DFT results

Crystal & Case & Functional & Remark & Result \\
\hline
fluorinated anatase TiO2(101), with 5.2 terminal F and 5.2 bridging F per nm², after replacing 5.2 O per nm² by 2 F each & reaction O(surface) + F2(g) → 2 F(surface) + 1/2 O2(g), 1.16 nm² cell & HSE06//r2SCAN+rVV10 & not checked against measurements; a rebuilt layer, which a real surface needn't reach & average reaction energy from zero to this coverage -4.00 eV \\
HF-loaded (3.8 per nm²) GaN(0001) with 75 % F coverage relative to top-layer Ga & reaction HF(g) → HF(surface, split or whole), simulation cell with a 1.05 nm² cross-section parallel to the surface & r2SCAN+rVV10 & not checked against measurements; a rebuilt layer, which a real surface needn't reach; the polar slab has an unscreened field & average reaction energy from zero to this coverage -1.69 eV; average ΔE of reaction over the coverage range from 1.9 per nm² to the present coverage -1.66 eV \\
β-phase Si$_{3}$N$_{4}$(0001) with 6.0 nm⁻² OH and 6.0 nm⁻² NH, with 0.7 nm⁻² OH exchanged for Br & reaction OH(surface) + HBr(g) → Br(surface) + H2O(g), simulation cell with a 1.50 nm² cross-section parallel to the surface & RPBE//r2SCAN+rVV10 & not checked against measurements; the starting surface has a lower form & average reaction energy from zero to this coverage 0.39 eV \\
initially bare Si$_{0.5}$Ge$_{0.5}$(100)-p(2×2) with buckled dimers after adsorption of 9.8 H per nm² & reaction 1/2 H2(g) → H(surface), simulation cell with a 1.23 nm² cross-section parallel to the surface & rev-vdW-DF2//r2SCAN+rVV10 & r2SCAN+rVV10 missed its lab check on metals; a rebuilt layer, which a real surface needn't reach; one random arrangement of the alloy & average reaction energy from zero to this coverage -0.46 eV; average ΔE of reaction over the coverage range from 8.2 per nm² to the present coverage -0.05 eV \\
fluorinated hexagonal La$_{2}$O$_{3}$(0001) model with F, restructured, after 2.5 O per nm² were each replaced by 2 F & reaction O(surface) + F2(g) → 2 F(surface) + 1/2 O2(g), simulation cell with a 1.20 nm² cross-section parallel to the surface & r2SCAN+rVV10 & not checked against measurements; a rebuilt layer, which a real surface needn't reach & average reaction energy from zero to this coverage -5.51 eV \\
initially bare GaAs(110), after adsorbing 11.8 Br per nm² & reaction Br(g) → Br(surface), 1.35 nm² cell & RPBE//r2SCAN+rVV10 & r2SCAN+rVV10 missed its lab check on metals; a rebuilt layer, which a real surface needn't reach & average reaction energy from zero to this coverage -2.09 eV \\
initially bare Au(111), after adsorbing 27.5 F per nm² & reaction F(g) → F(surface), 0.87 nm² cell & RPBE//r2SCAN+rVV10 & r2SCAN+rVV10 missed its lab check; a rebuilt layer, which a real surface needn't reach & average reaction energy from zero to this coverage -2.27 eV \\
Cl/Rh(100) with 0.9 Cl atoms nm⁻² adsorbed on the originally clean surface & reaction HCl(g) → Cl(surface) + 1/2 H2(g), simulation cell with a 1.15 nm² cross-section parallel to the surface & rev-vdW-DF2//r2SCAN+rVV10 & r2SCAN+rVV10 missed its lab check & average reaction energy from zero to this coverage -1.54 eV \\
I/Ru(0001) with 5.3 I atoms nm⁻² adsorbed on the originally clean surface & reaction 1/2 I2(g) → I(surface), simulation cell with a 0.76 nm² cross-section parallel to the surface & r2SCAN+rVV10 & this method missed its lab check & average reaction energy from zero to this coverage -2.80 eV; average ΔE of reaction over the coverage range from 4.0 per nm² to the present coverage -2.84 eV \\
initially bare rutile SnO2(110), after replacing 4.7 O per nm² by S & reaction O(surface) + 1/2 S2(g) → S(surface) + 1/2 O2(g), simulation cell with a 1.29 nm² cross-section parallel to the surface & HSE06//r2SCAN+rVV10 & not checked against measurements; sensitive to the slab's thickness & average reaction energy from zero to this coverage 1.13 eV \\
O/Pd(111) with 1.3 O atoms nm⁻² adsorbed on the originally clean surface & reaction H2O(g) → O(surface) + H2(g), simulation cell with a 0.79 nm² cross-section parallel to the surface & rev-vdW-DF2//r2SCAN+rVV10 & r2SCAN+rVV10 missed its lab check; its electronic state is in doubt; r2SCAN+rVV10's magnetism here may be an artefact & average reaction energy from zero to this coverage 1.02 eV \\
Cl/Ir(100) with 0.9 Cl atoms nm⁻² adsorbed on the originally clean surface & reaction 1/2 Cl2(g) → Cl(surface), simulation cell with a 1.18 nm² cross-section parallel to the surface & rev-vdW-DF2//r2SCAN+rVV10 & r2SCAN+rVV10 missed its lab check & average reaction energy from zero to this coverage -2.07 eV \\